DFT results

## Pt₂S₂Se₄Ti (#164), neutral vacancy on the selenium sublattice (VSe) (site 2 of 2), 36-atom simulation cell, with respect to the elemental phases
vdW-DF-C09 results
remark: doubtful: it includes the strain energy of another functional's geometry
E_form: 2.21 eV

## SnGe9Si6 (R3m), neutral Si vacancy (site 1 of 6), 48-atom cell, from the pure elements
r²SCAN+SOC results
remark: doubtful: it includes the strain energy of another functional's geometry
E_form: 2.86 eV

## K5F4Cl (R-3m), neutral K vacancy (site 2 of 3), 40-atom cell, from the pure elements
r²SCAN+rVV10 results
E_form: 5.53 eV

## NbWSiC3 (P3m1), neutral W vacancy, 24-atom cell, from the pure elements
MACE-MPA-0 (machine-learned potential) results
E_form: 3.96 eV

## MgZn5O6 (Pm), neutral Zn vacancy (site 2 of 5), 24-atom cell, from the pure elements
hybrid DFT (HSE06) results
remark: doubtful: it includes the strain energy of another functional's geometry
E_form: 6.74 eV

## Ag₃AlAu₄ (#123), neutral vacancy on the silver sublattice (VAg) (site 1 of 2), 32-atom simulation cell, with respect to the elemental phases
AM05 results
remark: doubtful: it includes the strain energy of another functional's geometry
E_form: 1.16 eV

## Zr3TiIn3Se8 (R-3m), neutral In vacancy, 30-atom cell, from the pure elements
PET-MAD-S 1.6 (machine-learned potential) results
E_form: -0.45 eV

## MoNb₂S₈Ta (#25), neutral vacancy on the sulfur sublattice (VS) (site 2 of 4), 24-atom simulation cell, with respect to the elemental phases
optB88-vdW results
remark: doubtful: it includes the strain energy of another functional's geometry
E_form: 2.66 eV

## NaBa2Ni3O6 (Fmmm), neutral Ba vacancy (10-fold site), 24-atom cell, from the pure elements
hybrid DFT (HSE06) results
remark: doubtful: it includes the strain energy of another functional's geometry
E_form: 7.57 eV

## Al₉Cu₂Pt₄ (#156), neutral vacancy on the platinum sublattice (VPt) (site 3 of 4), 45-atom simulation cell, with respect to the elemental phases
DFT-PBEsol results
E_form: 3.12 eV

## La₂MgY (#12), neutral vacancy on the lanthanum sublattice (VLa) (13-fold site), 32-atom simulation cell, with respect to the elemental phases
optPBE-vdW results
remark: doubtful: it includes the strain energy of another functional's geometry
E_form: 1.74 eV

## YAg5Al7 (C2), neutral Ag vacancy (next to 4 Ag and 6 Al), 26-atom cell, from the pure elements
DFT-PBEsol results
E_form: 0.81 eV

## Ag₁₂CuIn₃ (#123), neutral oxygen at an interstitial site (Oᵢ), 32-atom simulation cell, with respect to the elemental phases
DFT (r2SCAN) results
E_form: -0.54 eV

## As₄In₅Sb (#8), neutral vacancy on the indium sublattice (VIn) (next to 4 As), 30-atom simulation cell, with respect to the elemental phases
hybrid DFT (HSE06) results
remark: doubtful: it includes the strain energy of another functional's geometry
E_form: 4.37 eV

## BiIn₅Mg₂ (#55), neutral vacancy on the indium sublattice (VIn) (site 1 of 3), 32-atom simulation cell, with respect to the elemental phases
hybrid DFT (HSE06) results
remark: doubtful: it includes the strain energy of another functional's geometry
E_form: 0.34 eV

## Se₇Ta₂TeW₂ (#6), neutral tellurium-on-tantalum antisite (TeTa) (next to 6 Se), 24-atom simulation cell, with respect to the elemental phases
r²SCAN+rVV10 results
E_form: 5.26 eV